compound, system, method, remark, "ZPE correction to the reaction energy, separated reactants → product [eV]"
H-covered Si(001)-2×1 with unrebonded SB steps, "reaction SiHSiH3(g) + H* → SiH2(SiH3)* (insertion in a surface bond) at a surface Si atom at a step's edge, 4.73 nm² cell", r²SCAN+rVV10, a structure isn't fully relaxed, 0.13